formula	case	method	remark	bottleneck energy of the easiest permeation path through the glass, relative to the permeant in vacuum [eV]	activation energy for diffusion, from the most stable site to the top of the easiest path through the glass [eV]
amorphous SiO2 of low density	one CO molecule, at one cell's bottleneck, in a ring of 8 Si and 8 O atoms, centred 2.4 Å from the nearest atom of the undisturbed glass, closest contact C to O 2.61 Å	r2SCAN on r2SCAN+rVV10 geometries	not checked against measurements; the glass is a bond-switching model	0.66	0.73
porous organosilicate glass (SiCOH) with two methyl groups to three Si (modelled as Si27C18O45H54)	one Ar atom, at one cell's bottleneck, centred 2.52 Å from the nearest atom of the undisturbed glass, closest contact Ar to H 2.83 Å	r2SCAN on r2SCAN+rVV10 geometries	not checked against measurements; the glass is a bond-switching model	0.01	0.09